antimonselite (Sb$_{2}$Se$_{3}$), $\mathrm{Au_{Sb}}$, at the 4c position, 6 × Se at ⟨d⟩ = 2.95 Å, Δμ = 0 for every species exchanged, relative to its elemental phase by HSE06 (remark: not checked against measurements) → defect formation energy E^f for a mid-gap Fermi level 1.06 eV, most stable charge state with the Fermi level at midgap -2 e, charge-state +4 formation energy (E$_{F}$ at the VB maximum) 0.24 eV, charge-state 0 formation energy (E$_{F}$ at the VB maximum) 1.17 eV, charge-state -1 formation energy (E$_{F}$ at the VB maximum) 1.79 eV, charge-state -2 formation energy (E$_{F}$ at the VB maximum) 2.50 eV
tetragonal ordered AlSb$_{0.5}$As$_{0.5}$ in P$\bar{4}$m2, $\mathrm{Se_{As}}$, ordered alloy, elemental reference states for all atomic chemical potentials by r2SCAN+rVV10 with HSE06 band edges (remark: not checked against measurements) → defect formation energy E^f for a mid-gap Fermi level -0.28 eV, most stable charge state with the Fermi level at midgap 1 e
rhombohedral BaTiO$_{3}$, $\mathrm{Zn_{i}}$, using elemental reference phases for the atomic chemical potentials by rev-vdW-DF2 with HSE06 band edges (remark: a lower state may be missing; not checked against measurements) → defect formation energy E^f for a mid-gap Fermi level 2.49 eV, most stable charge state with the Fermi level at midgap 2 e
CdTe, $\mathrm{Ru_{Cd}}$, using elemental reference phases for the atomic chemical potentials by rev-vdW-DF2 with HSE06 band edges (remark: not checked against measurements) → defect formation energy E^f for a mid-gap Fermi level 3.06 eV, most stable charge state with the Fermi level at midgap 1 e
HfZrO4 in Cmmm, interstitial Pd, in the growth that favours it most, with chemical potentials relative to the elements of 0 eV for Pd by r2SCAN with HSE06 band edges (remark: a lower state may be missing; not checked against measurements) → defect formation energy E^f for a mid-gap Fermi level 3.63 eV
zinc-blende ZnSe in F-43m, Bi on Se's site, with the pure elements as reservoirs by rev-vdW-DF2 with HSE06 band edges (remark: not checked against measurements) → defect formation energy E^f for a mid-gap Fermi level 3.13 eV, most stable charge state with the Fermi level at midgap 0.00 e
GaAl3P4 in P-43m, Re on Al's site, an ordered alloy, with the pure elements as reservoirs by rev-vdW-DF2 with HSE06 band edges (remark: not checked against measurements) → defect formation energy E^f for a mid-gap Fermi level 3.44 eV, most stable charge state with the Fermi level at midgap 0.00 e
HfSiO4 in I41/amd, Pt on Si's site, in the growth that favours it most, with chemical potentials relative to the elements of 0 eV for Pt and -7.1 eV for Si by r2SCAN with HSE06 band edges (remark: not checked against measurements) → defect formation energy E^f for a mid-gap Fermi level 3.73 eV
Ga7AlAs8 in F-43m, Ir on Al's site, an ordered alloy, with the pure elements as reservoirs by r2SCAN with HSE06 band edges (remark: a lower state may be missing; not checked against measurements) → defect formation energy E^f for a mid-gap Fermi level 2.79 eV, most stable charge state with the Fermi level at midgap 0.00 e
tetragonal ordered Mg$_{0.5}$Zn$_{0.5}$Se in P$\bar{4}$m2, $\mathrm{Y_{Mg}}$, ordered alloy, elemental reference states for all atomic chemical potentials by rev-vdW-DF2 with HSE06 band edges (remark: not checked against measurements) → defect formation energy E^f for a mid-gap Fermi level -0.66 eV, most stable charge state with the Fermi level at midgap 1 e
cubic ordered ZnSe$_{0.25}$S$_{0.75}$ in P$\bar{4}$3m, $\mathrm{Ir_{Zn}}$, ordered alloy, elemental reference states for all atomic chemical potentials by HSE06 (remark: a hybrid suits this metal reservoir poorly; not checked against measurements) → defect formation energy E^f for a mid-gap Fermi level 3.40 eV, most stable charge state with the Fermi level at midgap 0.00 e, charge-state +2 formation energy (E$_{F}$ at the VB maximum) 2.19 eV, charge-state +1 formation energy (E$_{F}$ at the VB maximum) 2.49 eV, charge-state 0 formation energy (E$_{F}$ at the VB maximum) 3.40 eV, charge-state -1 formation energy (E$_{F}$ at the VB maximum) 5.76 eV
monoclinic WO$_{3}$ in P2$_{1}$/c, $\mathrm{Pt_{i}}$, using elemental reference phases for the atomic chemical potentials by r2SCAN with HSE06 band edges (remark: a lower state may be missing; not checked against measurements) → defect formation energy E^f for a mid-gap Fermi level -0.33 eV, most stable charge state with the Fermi level at midgap 4 e
YAG (Y$_{3}$Al$_{5}$O$_{12}$) in Ia$\bar{3}$d, $\mathrm{Fe_{Al}}$, Wyckoff 24d, CN = 4 (O), d$_{avg}$ = 1.77 Å, μ$_{i}$ = μ$_{i}$(elemental phase) by HSE06 (remark: a hybrid suits this metal reservoir poorly; not checked against measurements) → defect formation energy E^f for a mid-gap Fermi level 3.69 eV, most stable charge state with the Fermi level at midgap 0.00 e, charge-state +2 formation energy (E$_{F}$ at the VB maximum) 2.31 eV, charge-state +1 formation energy (E$_{F}$ at the VB maximum) 2.73 eV, charge-state 0 formation energy (E$_{F}$ at the VB maximum) 3.69 eV, charge-state -1 formation energy (E$_{F}$ at the VB maximum) 7.87 eV
Al4Sb3As in P-43m, Cd on Al's site, an ordered alloy, with the pure elements as reservoirs by r2SCAN+rVV10 with HSE06 band edges (remark: not checked against measurements) → defect formation energy E^f for a mid-gap Fermi level 0.78 eV, most stable charge state with the Fermi level at midgap -1 e
zircon (ZrSiO$_{4}$), $\mathrm{Li_{Zr}}$, using elemental reference phases for the atomic chemical potentials by rev-vdW-DF2 with HSE06 band edges (remark: an unsure finite-size correction; not checked against measurements) → defect formation energy E^f for a mid-gap Fermi level 7.58 eV, most stable charge state with the Fermi level at midgap -3 e
monoclinic Al$_{7}$BN$_{8}$ in Cm, $\mathrm{K_{i}}$, ordered alloy, elemental reference states for all atomic chemical potentials by HSE06 (remark: a lower state may be missing; not checked against measurements) → defect formation energy E^f for a mid-gap Fermi level 5.52 eV, most stable charge state with the Fermi level at midgap 1 e, charge-state +1 formation energy (E$_{F}$ at the VB maximum) 3.00 eV